Computed values

Compound, Space group, System, Functional, Remark, Result
Au₂CuSn₃, P3̄m1, uniaxial [11̄00] strain of +1%, PBEsol, -, mean transverse strain -0.374 %
Mg3H4O5, P-3m1, -1% uniaxial strain along [1-100], rev-vdW-DF2, -, mean electron mass 0.44 electron masses
CdSnSi₂O₆, C2/c, +2.4% equibiaxial strain in (001), PBEsol, -, "hole mass (harmonic mean over directions) 1.327 m_e; energy relative to the unstrained cell 6.693 meV/atom; mean in-plane stress, positive in tension 3.561 GPa"
Zr3Ta5C8, R-3m, "+1.6% uniaxial strain along [0001], other dimensions held", MACE-MPA-0 (machine-learned potential), -, "energy relative to the unstrained cell 5.617 meV/atom; uniaxial stress, positive in tension 9.377 GPa"
CoAgCu₂, P2/m, -, PET-OMat-S (machine-learned potential), -, lowest optical phonon at the zone centre (negative if imaginary) 77.66 cm⁻¹
InGa2AlSb4, R3m, -1% uniaxial strain along [11-20], MACE-MPA-0 (machine-learned potential), -, volume 31 Å³ per atom
TlSbO2, P4mm, -, PBEsol+D3(BJ), -, mean electron mass 0.23 electron masses
WVS₂Se₂, P3m1, -, PBE+D3(BJ), -, density 6.955 g/cm³; mean distance to the nearest neighbour 2.420 Å; lattice constant a 3.216 Å; lattice constant c 12.18 Å; mean distance from the V site to its 6 nearest neighbours 2.413 Å
NaAuF₄, I4/mcm, +2% equibiaxial strain in (110), PBE, doubtful, mean electron mass 2.81 electron masses
Ti₂CrN₃, P3̄m1, -, LDA, -, net moment 0.3 μB per atom
Ge3C5, P-43m, -, PBE, -, elastic constant C44 202.5 GPa; Poisson's ratio (Hill average) 0.178; Vickers hardness (empirical estimate) 25.64 GPa; longitudinal speed of sound in a polycrystal 8.891 km/s; transverse speed of sound in a polycrystal 5.564 km/s; elastic Debye temperature 832.7 K
MnPtAgPb, F-43m, -, PBEsol, -, density of states within about 0.2 eV of the Fermi level 0.420 states/eV per atom; mean Fermi velocity 6.031 10⁵ m/s; spin polarisation near the Fermi level -23.11 %; largest spin moment on one atom 3.837 μB
ZrWS₂, Pmm2, uniaxial [010] strain of -1%, RPBE, -, density of states within about 0.2 eV of the Fermi level 0.531 states/eV per atom; mean Fermi velocity 4.665 10⁵ m/s
Sc₂AlN₃, Immm, -, LDA, -, hole mass (harmonic mean over directions) 0.399 m_e
Pt3In5Al, P3m1, -, PBEsol, -, lattice constant a 4.415 Å; lattice constant c 11.13 Å; density 10.48 g/cm³; mean distance to the nearest neighbour 2.694 Å; shortest distance from Al to its first shell of neighbours 2.632 Å; longest distance from Al to its first shell of neighbours 2.688 Å
TaSbO₅, P1, ordered P1 structure with 67% unlike-atom pairs, PBE0, -, calculated band gap 4.3 eV